Calculated properties

compound	space group	method	elastic modulus C44 [GPa]	Hill-averaged Poisson ratio	empirically estimated Vickers hardness [GPa]	longitudinal sound speed in the polycrystalline material [km/s]	v_t (polycrystal) [km/s]	elastic Debye temperature θ_D [K]
Ga4Al2PSb5	P3m1	vdW-DF2	20.99	0.231	3.822	4.068	2.406	253.2